{"compound": "monoclinic ordered GeS0.75Se1.25 (100)", "space_group": "C2", "system": "10.2 Å film", "method": "DFT (LDA)", "ionisation energy [eV]": 5.73}
{"compound": "tetragonal InLi2O4Sc (100)", "space_group": "I-4m2", "system": "4.2 Å film", "method": "SevenNet-0 (machine-learned potential)", "surface formation energy [J/m2]": 0.68}
{"compound": "rhombohedral As2BeGe", "space_group": "R3m", "method": "DFT (LDA)", "density of states within about 0.2 eV of the Fermi energy [states/eV per atom]": 0.046}
{"compound": "monoclinic ordered WSe1.5S0.5", "space_group": "Cm", "method": "PET-OMat-S+D3(BJ) (machine-learned potential)", "formation energy [eV per atom]": -0.65}
{"compound": "orthorhombic GeSiTi", "space_group": "Fdd2", "method": "vdW-DF-cx", "calculated electronic band gap [eV]": 0.00}
{"compound": "BiSbTe3", "system": "freestanding sheet", "method": "DFT-HSE06", "calculated electronic band gap [eV]": 1.17}
{"compound": "rhombohedral Bi2MnTe4", "space_group": "R-3m", "system": "freestanding sheet, 1 layer", "method": "PBE+D3(BJ)", "EA [eV]": 4.07}
{"compound": "SnS2", "space_group": "I-42d", "method": "r2SCAN+rVV10", "remark": "doubtful: it relaxed to a cell whose proportions differ from the given one's by over 8%", "V/N [Å3/atom]": 27.0}
{"compound": "B2 HgLi", "method": "DFT-r2SCAN", "density of states within about 0.2 eV of the Fermi energy [states/eV per atom]": 0.291, "mean Fermi speed [10⁵ m/s]": 12.51}
{"compound": "tetragonal BiNa (110)", "space_group": "P4/mmm", "system": "4.9 Å film", "method": "optB88-vdW", "surface formation energy [J/m2]": 0.35}
{"compound": "rhombohedral InO4ScZn", "space_group": "R3m", "method": "DFT-r2SCAN", "a-axis lattice constant [Å]": 3.412, "c lattice constant [Å]": 26.45}
{"compound": "tetragonal Au4Ti (110)", "space_group": "I4/m", "system": "13.7 Å film", "method": "DFT-PBEsol", "density of states within about 0.2 eV of the Fermi energy [states/eV per atom]": 0.540}
{"compound": "trigonal ordered HgSe0.5Te0.5 (11-20)", "space_group": "P3m1", "system": "9.1 Å film", "method": "DFT-PBE", "EA [eV]": 4.53}
{"compound": "hexagonal Os2Zr (10-10)", "space_group": "P63/mmc", "system": "4.5 Å film", "method": "DFT-r2SCAN", "surface formation energy [J/m2]": 2.83}
{"compound": "titanium(IV) oxide", "system": "film with its surfaces parallel to the (001) planes, about 9 Å thick, with Se for the outermost O", "method": "DFT-HSE06", "EA [eV]": 4.54}
{"compound": "beta-molybdenum(IV) telluride", "system": "neutral C_i defect, 24-atom cell, from the pure elements", "method": "MACE-MPA-0 (machine-learned potential)", "remark": "doubtful: it includes the strain energy of another functional's geometry", "defect formation enthalpy ΔH_f [eV]": 2.12}